Computed values

HSE run on Heusler ScCu₂Al finished: cell volume per atom = 14.9 A^3/atom
r²SCAN run on ordered Sn₀.₂Si₀.₈C (space group I4̄) finished: cell volume per atom = 11.3 A^3/atom
GGA-PBEsol run on Sn2Ge3Si3 (space group Cmm2) finished: cell volume per atom = 24.4 A^3/atom
r²SCAN run on ordered ZrSiTe₀.₅Se₀.₅ (space group P4mm), ε_biax = +2% in the (110) plane finished: cell volume per atom = 21.6 A^3/atom